Simulation summary

gaseous MoCl5(py) (name: pentachloro(pyridine)molybdenum) was studied in ωB97M-V//ωB97X-D3(BJ) (remark: not checked against measurements), where its vertical electron affinity equals 3.71 eV. Within CCSD(T)//ωB97X-D3(BJ), gaseous TiCl3(NCO) (name: trichloro(isocyanato)titanium) (remark: not checked against measurements; a large triples correction) is found to have a vertical electron affinity of 2.19 eV, an EA_ad of 2.78 eV and an anion VDE of 3.28 eV. gaseous Co(acac)(CO) (name: (acetylacetonato)(carbonyl)cobalt) was studied in ωB97M-V//ωB97X-D3(BJ) (remark: not checked against measurements; the double hybrid and the other functionals disagree; spin-contaminated), where its vertical electron affinity equals 0.27 eV and its EA_ad equals 0.58 eV. Within CCSD(T)//ωB97X-D3(BJ), gaseous FeCp(NH2) (name: amido(cyclopentadienyl)iron) (remark: not checked against measurements; spin-contaminated) is found to have a vertical electron affinity of 0.29 eV, an EA_ad of 0.50 eV and an anion VDE of 0.66 eV. gaseous V(SMe)4 (name: tetrakis(methanethiolato)vanadium) was studied in r2SCAN-D4//ωB97X-D3(BJ) (remark: not checked against measurements), where its vertical electron affinity equals 1.35 eV, its EA_ad equals 1.89 eV and its anion VDE equals 2.12 eV.